Simulation summary

LDA predicts that Ga2PAs (Cm, No. 8) (-1% (100) biaxial strain) has an average volume per atom of 20.9 Å3/atom.
Tersoff (force field) predicts that SiGe (Pm) (-0.8% uniaxial strain along [010]) has an average volume per atom of 21.2 Å3/atom.
r2SCAN predicts that hexagonal tungsten mononitride (P-6m2, No. 187) has a minimum optical phonon frequency ω_min at the Γ point (imaginary modes negative) of 476.9 cm⁻¹.
PET-OMat-S (machine-learned potential) predicts that GeSi4C5 (I-4m2, No. 119) (+2.4% (001) biaxial strain) has an average volume per atom of 11.1 Å3/atom.
PBE+U predicts that GdPdIn4 (P2_1/m, No. 11) has a heat of formation of -0.44 eV per atom.
LDA predicts that selenium diiodide (P4_2/mnm, No. 136) has a second-order elastic constant C11 of 17.01 GPa, a second-order elastic constant C12 of 15.36 GPa, a second-order elastic constant C13 of 4.81 GPa, a second-order elastic constant C33 of 52.43 GPa and a second-order elastic constant C44 of -0.93 GPa.
rSCAN predicts that LuScSi2O7 (C2, No. 5) has a calculated Eg (direct) of 5.358 eV.
PET-MAD-S 1.6 (machine-learned potential) gives ZrBeSi (P6_3/mmc, No. 194) (remark: without LO-TO splitting) a highest Γ-point phonon frequency of 692 cm⁻¹.
PBEsol predicts that Y2TaNbO8 (P2, No. 3) (under an applied pressure of 8 GPa) has an average volume per atom of 11.5 Å3/atom.
PBE+U gives Ca4MnV3O13 (R3m, No. 160) a lattice constant a of 7.156 angstrom and a c-axis lattice parameter of 17.25 angstrom.
PW91 gives NbAs (P63/mmc) a DOS near EF (about ±0.2 eV) of 0.419 states/eV per atom and a mean Fermi speed of 3.141 10⁵ m/s.
GFN1-xTB (tight binding) predicts that WMoS2Se2 (P3m1, No. 156) (+1% strain applied along the [11-20] axis) has a hole effective mass (harmonic mean over directions) of 0.647 m0, a total energy per atom referenced to zero strain of 0.879 meV per atom and a σ_uniaxial (tensile > 0) of 1.537 GPa.
r2SCAN+D3(BJ)-ATM gives Hf3MoN2 (Cc, No. 9) (keeping the Hf3ZrN2 lattice) a DOS near EF (about ±0.4 eV) of 0.467 states/eV per atom.
LDA predicts that KNaH2 (P4/mmm, No. 123) has an average volume per atom of 17.1 Å3/atom.
PBE gives NaY2CuS4 (Cmcm, No. 63) a me* of 0.79 m0.
PET-OMat-S (machine-learned potential) predicts that TiBi (P6_3/mmc, No. 194) (remark: without LO-TO splitting) has a highest Γ-point phonon frequency of 207 cm⁻¹.
PBEsol gives TeSe (P6_3mc, No. 186) an average volume per atom of 42.5 Å3/atom.
EAM (force field) gives AgAl3 (Pm-3m, No. 221) an average volume per atom of 16.7 Å3/atom.
LDA gives PbSiGe2 (R3m, No. 160) an average volume per atom of 24.6 Å3/atom.
PBE gives titania (P3_221, No. 154) (under biaxial strain of +1.6% in the (0001) plane, other dimensions fixed) a total energy per atom referenced to zero strain of 4.602 meV per atom and a half-trace of the in-plane stress tensor (compression negative) of 2.487 GPa.
r2SCAN predicts that RhCo (Pm-3m, No. 221) has a DOS near EF (about ±0.2 eV) of 0.665 states/eV per atom, a mean Fermi speed of 5.142 10⁵ m/s, a spin polarization near the Fermi level of -75.18 %, a max. atomic spin moment ms of 2.279 Bohr magnetons and a relative total energy (P-3m1 phase taken as zero) of -71.14 meV per atom.
MACE-MPA-0+D3(BJ) (machine-learned potential) gives In2Ga2SSe3 (P3m1, No. 156) a minimum optical phonon frequency ω_min at the Γ point (imaginary modes negative) of 18.12 cm⁻¹.
MACE-MPA-0 (machine-learned potential) gives Cu3Zn2O5 (R-3m) an average volume per atom of 9.9 Å3/atom.
PBEsol predicts that Si5CGe4 (R3m, No. 160) (+2% (0001) biaxial strain) has a DOS near EF (about ±0.2 eV) of 0.080 states/eV per atom, a total energy per atom referenced to zero strain of 8.752 meV per atom and a half-trace of the in-plane stress tensor (compression negative) of 3.645 GPa.
PET-OMat-S (machine-learned potential) gives Ti2NbN3 (P-3m1, No. 164) a second-order elastic constant C44 of 167.8 GPa.
PBE+U predicts that Cr2Sb2Ga2O9 (Pbam) has a max. atomic spin moment ms of 2.900 Bohr magnetons.
PBE gives Pt2Pd2GeSi3 (Pm, No. 6) (-1% (001) biaxial strain) a lattice constant a of 5.636 angstrom, a b of 3.552 angstrom, a c-axis lattice parameter of 6.191 angstrom, a volumetric mass density of 10.18 g/cm3, a mean nearest-neighbour distance of 2.447 angstrom and a shortest bond length from Si to its first coordination sphere of 2.408 angstrom.
PET-OMAD-S (machine-learned potential) predicts that In4Al2P3Sb2As (Cm, No. 8) has a heat of formation of -0.21 eV per atom.
revTPSS gives TiVCN (R3m, No. 160) a heat of formation of -1.14 eV per atom.
AM05+SOC predicts that simple cubic germanium (Pm-3m, No. 221) has a DOS near EF (about ±0.4 eV) of 0.482 states/eV per atom.
HSE06@PBE gives magnesium sulphide (P6_3mc, No. 186) (under an applied pressure of 6 GPa) a calculated band gap of 4.92 eV.
GW (G0W0@PBE) predicts that In2Al2P3As (Pm) has a calculated band gap of 1.57 eV.